Simulation summary

Within our DFT code (PBE, 216 sites) and PyCCE, NV⁻ in diamond at (0, 0, +1)% strain, 3.5% ¹³C is found to have a Fermi contact interaction for carbon-13 at C1 of 119 MHz, a nuclear spin memories per defect of 1.24, an inhomogeneous dephasing time T2* of 0.447 µs and a spin-echo decoherence time T2 of 0.290 ms.
the singly negative NV centre in zinc-blende SiC with tin on three back sites, a lattice strain of (−2, −2, −2)% and a nuclear spin bath of 3.9% ¹³C and 0.5% ²⁹Si was studied in VASP (PBE) and PyCCE, where its Fermi contact interaction for carbon-13 at C1 equals 81.6 MHz, its nuclear spin memories per defect equals 0.462 and its inhomogeneous dephasing time T2* equals 2.20 µs.